(0001) face of wurtzite-structure ZnO after hydroxylation, carrying 5.6 OH bridges per nm², surface Zn atom (bonded to 3 O; 1.4 Å below the adsorbate-free surface's top heavy atom) beside intact adsorbed SiH4, 0.92 nm⁻² coverage by r2SCAN ΔSCF on r2SCAN+rVV10 geometries (remark: its lab check passed, but had no case like this; the slab has an unscreened polarization field; at best metastable, as a reacted form is lower; a bond of the surface opens) -> final-state (screening) part of the Zn 2p3/2 shift (relative to the substrate's own line) -0.14 eV
Ge vacancy near the HfO₂/Ge(001) interface, in Ge, 1.8 Å from interface 1 (upper Ge(001) face in contact with HfO₂), site coordinated by 4 Ge by DFT-HSE06 (remark: one site in one model; the defect moves or rebonds away from this site; includes a wider rearrangement of the stack; this method missed its lab check; includes rebonding) -> vertical level above valence band of Ge (charge +3 to +2) 0.46 eV, relaxation energy after the vertical transition (charge +3 to +2) 0.43 eV, vertical level above valence band of Ge (charge +2 to +3) -0.39 eV, relaxation energy after the vertical transition (charge +2 to +3) 0.42 eV, mass-weighted displacement ΔQ between the charge states (+3/+2) 4.6 amu^½ Å
hydroxylated α-Al₂O₃(0001) (15.3 bridging OH/nm²), band of the C-C stretch of CH bonded to two C and Ru (mixed with the bend of CH bonded to two C and Ru; C-C stretch of CH2 bonded to two C; the higher in wavenumber of 2 such; one mode per cell) at the reacting site after the step O-H* + Ru(EtCp)2 → O-Ru(EtCp)* + EtCpH, 1.4 nm² surface cell by rev-vdW-DF2 (remark: such values missed their lab check in r2SCAN+rVV10; the product may have lower forms) -> harmonic wavenumber 1435 cm-1
antipolar orthorhombic (Pbca) HfO2 with Gd on 12.5% of the cation sites and compensating vacancies on 3.12% of the O sites, clamped to the polar phase's (001) plane at +2% biaxial strain, in its own lowest orientation, one quasi-random Hf28Gd4O62 cell by HSE06 on r2SCAN+rVV10 geometries (remark: not checked against measurements) -> energy relative to the polar Pca21 film -8.2 meV per formula unit
C (Fd-3m), interstitial Pt, in the lowest form on its migration path by DFT-r2SCAN (remark: a rival form or path lies close; this method missed its lab check) -> lowest principal value of the elastic dipole (positive if it expands the crystal) (charge 0) 52.1 eV, middle principal value of the elastic dipole (positive if it expands the crystal) (charge 0) 60.1 eV, highest principal value of the elastic dipole (positive if it expands the crystal) (charge 0) 97.7 eV
BiSbTe₃ (P2/m), Pb(Bi), ordered phase of the alloy by DD-RSH-CAM + a hydrogenic model with r2SCAN's band mass (remark: an unsure finite-size correction; spin-orbit coupling matters here, and is left out; this method missed its lab check) -> transition level above valence band (0/-1) 0.00 eV, transition level below conduction band (0/-1) 0.47 eV
hexagonal lanthanum oxide, (Hf(La)–Hᵢ) defect complex, charge +2, C1 symmetry, local vibrational mode: the 3rd highest of 3 found about its light atoms, a bend or wag of H across its bond to O by DFT-r2SCAN -> share of the mode's kinetic energy (on the defect's H) 0.97, angle of the motion from the c axis (for the defect's H) 39 degrees
reaction CH₃CH₂OH* → CH₃CHOH* + H* on Rh(111) precovered with 1.3 hfac per nm², 1.57 nm² cell, hfac: hexafluoroacetylacetonate by RPBE//rev-vdW-DF2 (remark: any barrier to entering the layer is left out) -> energy of the transition state relative to the gas-phase reactant 0.64 eV